crystal & space group & method & largest atom-resolved magnetic moment [Bohr magnetons] & μ_0M_s [T] & energy by which FM order is favored over the best competing order [meV per magnetic atom] \\
\hline
Gd4Al4O11 & Pm & DFT-r2SCAN & 6.88 & 0.00 & -3 \\
Cr2ZrVO6 & P-31c & DFT-r2SCAN & 2.37 & 0.00 & -175 \\